Simulation summary

Task: estimate the DFT-r2SCAN result for Si3N4 (P63/m) (β-Si3N4-type structure, in tension along [2-1-10], other stresses relaxed).
Answer: true tensile stress (at 23.8% tensile strain) 19.7 GPa and true tensile stress (at 25% tensile strain) 14.0 GPa

Task: estimate the DFT-r2SCAN result for GaN (P63mc) (wurtzite structure, under a constant hydrostatic pressure of 8 GPa, in tension along [0001], other stresses relaxed, stress and strain counted from the hydrostatic state).
Answer: true tensile stress (at 1% tensile strain) 3.76 GPa, true tensile stress (at 2.5% tensile strain) 9.71 GPa, true tensile stress (at 5% tensile strain) 19.1 GPa, true tensile stress (at 7.5% tensile strain) 27.8 GPa, true tensile stress (at 10% tensile strain) 35.5 GPa and true tensile stress (at 12.5% tensile strain) 41.4 GPa

Q: What does DFT-PBEsol give for CoAl (Pm-3m) (in tension along [111], other stresses relaxed)?
A: The true tensile stress (at 15% tensile strain) is 27.3 GPa, the true tensile stress (at 17.5% tensile strain) is 28.4 GPa, the true tensile stress (at 20% tensile strain) is 29.1 GPa, the true tensile stress (at 22.5% tensile strain) is 29.5 GPa, the true tensile stress (at 25% tensile strain) is 29.7 GPa and the true tensile stress (at 27.5% tensile strain) is 29.5 GPa.

Task: estimate the DFT-r2SCAN result for Al2O3 (R-3c) (corundum-type structure, in tension along [10-1-1], other stresses relaxed).
Answer: true tensile stress (at 11.2% tensile strain) 20.2 GPa and true tensile stress (at 12.5% tensile strain) 19.7 GPa

Q: What does RPBE give for cubic tungsten (W) (Im-3m, cubic) (tensile axis [100], superimposed isotropic tension held at 2 GPa, remaining stresses relaxed, with the hydrostatically expanded crystal as the stress and strain reference)?
A: The true tensile stress (at 1% tensile strain) is 3.88 GPa, the true tensile stress (at 2.5% tensile strain) is 9.13 GPa, the true tensile stress (at 5% tensile strain) is 16.3 GPa, the true tensile stress (at 7.5% tensile strain) is 22.0 GPa, the true tensile stress (at 10% tensile strain) is 25.4 GPa and the true tensile stress (at 12.5% tensile strain) is 26.5 GPa.

Task: estimate the DFT-r2SCAN result for BaTiO3 (P4mm) (tetragonal perovskite structure, in tension along [100], other stresses relaxed) (remark: in r2SCAN the structure is unstable, or nearly so, even before it's strained).
Answer: true tensile stress (at 1% tensile strain) 2.13 GPa, true tensile stress (at 2.5% tensile strain) 5.13 GPa, true tensile stress (at 5% tensile strain) 9.40 GPa, true tensile stress (at 7.5% tensile strain) 12.9 GPa, true tensile stress (at 10% tensile strain) 15.6 GPa and true tensile stress (at 12.5% tensile strain) 17.7 GPa

Task: estimate the DFT-r2SCAN result for cubic indium phosphide (InP) (F-43m, cubic) (under uniaxial strain perpendicular to (111), in-plane lattice parameters fixed).
Answer: true tensile stress (at 1.2% tensile strain) 1.54 GPa, true tensile stress (at 3% tensile strain) 3.68 GPa, true tensile stress (at 6% tensile strain) 6.86 GPa, true tensile stress (at 9% tensile strain) 9.45 GPa, true tensile stress (at 12% tensile strain) 11.2 GPa and true tensile stress (at 15% tensile strain) 12.0 GPa

Q: What does RPBE give for tetragonal indium (In) (I4/mmm, tetragonal) (body-centred tetragonal structure, in tension along [110], other stresses relaxed) (remark: in r2SCAN the structure is unstable, or nearly so, even before it's strained)?
A: The true tensile stress (at 15% tensile strain) is 1.39 GPa, the true tensile stress (at 17.5% tensile strain) is 1.76 GPa, the true tensile stress (at 20% tensile strain) is 2.10 GPa and the true tensile stress (at 20.3% tensile strain) is 2.12 GPa.

Q: What does DFT-PBEsol give for cubic boron arsenide (BAs) (F-43m, cubic) (stretched along [111], otherwise unconstrained)?
A: The true tensile stress (at 1% tensile strain) is 3.25 GPa, the true tensile stress (at 2.5% tensile strain) is 7.87 GPa, the true tensile stress (at 5% tensile strain) is 14.7 GPa, the true tensile stress (at 7.5% tensile strain) is 20.4 GPa, the true tensile stress (at 10% tensile strain) is 24.9 GPa and the true tensile stress (at 12.5% tensile strain) is 27.9 GPa.

Task: estimate the DFT-r2SCAN result for tetragonal molybdenum disilicide (MoSi2) (I4/mmm, tetragonal) (C11b structure, uniaxial [100] tension superimposed on a constant hydrostatic tensile stress of 2 GPa, other stress components relaxed, stress and strain relative to the hydrostatic state).
Answer: true tensile stress (at 1% tensile strain) 3.68 GPa, true tensile stress (at 2.5% tensile strain) 8.89 GPa, true tensile stress (at 5% tensile strain) 16.8 GPa, true tensile stress (at 7.5% tensile strain) 23.6 GPa, true tensile stress (at 10% tensile strain) 29.5 GPa and true tensile stress (at 12.5% tensile strain) 34.4 GPa

Q: What does DFT-PBEsol give for hexagonal tantalum nitride (TaN) (P-6m2, hexagonal) (structure type WC, [0001] tensile test at a constant 8 GPa confining pressure, otherwise relaxed, stress and strain zeroed after hydrostatic loading)?
A: The true tensile stress (at 15% tensile strain) is 91.0 GPa.

Task: estimate the DFT-r2SCAN result for ordered P-for-N substitution (1 per 8 N sites) in aluminum nitride (AlN) (P6_3mc, hexagonal) (wurtzite, charge-neutral Al8N7P supercell, space group P3m1, uniaxial tension along [0001], other stress components relaxed).
Answer: true tensile stress (at 11.9% tensile strain) 30.0 GPa and true tensile stress (at 12.5% tensile strain) 30.0 GPa

Q: What does DFT-r2SCAN give for cubic rhodium (Rh) (Fm-3m, cubic) (under uniaxial strain perpendicular to (100), in-plane lattice parameters fixed) (remark: run without spin, though a magnetic state lies lower at the highest stress)?
A: The true tensile stress (at 1.2% tensile strain) is 5.18 GPa, the true tensile stress (at 3% tensile strain) is 12.2 GPa, the true tensile stress (at 6% tensile strain) is 22.0 GPa and the true tensile stress (at 9% tensile strain) is 29.6 GPa.

Q: What does DFT-r2SCAN give for cubic strontium titanate (SrTiO3) (Pm-3m, cubic) (cubic perovskite structure, in tension along [111], other stresses relaxed) (remark: in r2SCAN the structure is unstable, or nearly so, even before it's strained; run without spin, though a magnetic state lies lower at the highest stress)?
A: The true tensile stress (at 15% tensile strain) is 35.1 GPa, the true tensile stress (at 17.5% tensile strain) is 39.3 GPa, the true tensile stress (at 20% tensile strain) is 43.0 GPa, the true tensile stress (at 22.5% tensile strain) is 46.4 GPa, the true tensile stress (at 25% tensile strain) is 49.4 GPa and the true tensile stress (at 27.5% tensile strain) is 52.1 GPa.

Q: What does DFT-PBEsol give for cubic gallium phosphide (GaP) (F-43m, cubic) (stretched along [100], otherwise unconstrained)?
A: The true tensile stress (at 30% tensile strain) is 25.1 GPa, the true tensile stress (at 32.5% tensile strain) is 25.1 GPa and the true tensile stress (at 35% tensile strain) is 24.1 GPa.

Task: estimate the DFT-PBEsol result for cubic purple plague (AuAl2) (Fm-3m, cubic) (CaF2-type, under uniaxial tensile stress along [100]).
Answer: true tensile stress (at 15% tensile strain) 10.1 GPa

Q: What does DFT-r2SCAN give for ordered Al-for-Ga substitution (1 per 8 Ga sites) in gallium arsenide (GaAs) (F-43m, cubic) (cell formula Ga7AlAs8, SG F-43m, charge 0, tensile axis [111], other σ_ij = 0)?
A: The true tensile stress (at 1% tensile strain) is 1.41 GPa, the true tensile stress (at 2.5% tensile strain) is 3.43 GPa, the true tensile stress (at 5% tensile strain) is 6.50 GPa, the true tensile stress (at 7.5% tensile strain) is 9.15 GPa, the true tensile stress (at 10% tensile strain) is 11.3 GPa and the true tensile stress (at 12.5% tensile strain) is 12.7 GPa.

Task: estimate the RPBE result for cubic iridium (Ir) (Fm-3m, cubic) (stretched along [210], otherwise unconstrained).
Answer: true tensile stress (at 1% tensile strain) 4.81 GPa, true tensile stress (at 2.5% tensile strain) 11.4 GPa, true tensile stress (at 5% tensile strain) 20.3 GPa and true tensile stress (at 7.5% tensile strain) 26.6 GPa

Q: What does RPBE give for cubic silicon carbide (SiC) (F-43m, cubic) (stretched along [110], otherwise unconstrained)?
A: The true tensile stress (at 1% tensile strain) is 4.31 GPa, the true tensile stress (at 2.5% tensile strain) is 10.3 GPa, the true tensile stress (at 5% tensile strain) is 19.3 GPa, the true tensile stress (at 7.5% tensile strain) is 26.9 GPa, the true tensile stress (at 10% tensile strain) is 33.3 GPa and the true tensile stress (at 12.5% tensile strain) is 38.5 GPa.

Task: estimate the RPBE result for cubic molybdenum (Mo) (Im-3m, cubic) (relaxed [100] tensile loading at a fixed hydrostatic pressure of 8 GPa, with the pressurized crystal as the stress and strain reference).
Answer: true tensile stress (at 1% tensile strain) 3.92 GPa, true tensile stress (at 2.5% tensile strain) 9.42 GPa, true tensile stress (at 5% tensile strain) 17.3 GPa, true tensile stress (at 7.5% tensile strain) 23.6 GPa, true tensile stress (at 10% tensile strain) 27.9 GPa and true tensile stress (at 11.2% tensile strain) 29.1 GPa

Task: estimate the DFT-r2SCAN result for rhombohedral lithium niobate (LiNbO3) (R3c, rhombohedral) (LiNbO3 structure, under uniaxial tensile stress along [10-1-1]).
Answer: true tensile stress (at 1% tensile strain) 1.50 GPa, true tensile stress (at 2.5% tensile strain) 3.46 GPa, true tensile stress (at 5% tensile strain) 6.03 GPa, true tensile stress (at 7.5% tensile strain) 7.46 GPa, true tensile stress (at 8.8% tensile strain) 7.79 GPa and true tensile stress (at 10% tensile strain) 7.71 GPa

Q: What does DFT-PBEsol give for cubic carbon (C) (Fd-3m, cubic) (under uniaxial strain perpendicular to (111), in-plane lattice parameters fixed)?
A: The true tensile stress (at 15% tensile strain) is 86.1 GPa.

Task: estimate the RPBE result for monoclinic gallium oxide (Ga2O3) (C2/m, monoclinic) (β-Ga2O3 structure, b < c < a, β = 104°, uniaxial tensile stress along [10-1]).
Answer: true tensile stress (at 1% tensile strain) 1.71 GPa, true tensile stress (at 2.5% tensile strain) 4.06 GPa, true tensile stress (at 5% tensile strain) 7.45 GPa, true tensile stress (at 6.2% tensile strain) 8.75 GPa, true tensile stress (at 7.5% tensile strain) 9.28 GPa and true tensile stress (at 8.1% tensile strain) 9.13 GPa

Task: estimate the DFT-r2SCAN result for Ru (P63/mmc) (under a constant hydrostatic pressure of 8 GPa, in tension along [0001], other stresses relaxed, stress and strain counted from the hydrostatic state) (remark: past the first instability in r2SCAN).
Answer: true tensile stress (at 25% tensile strain) 57.2 GPa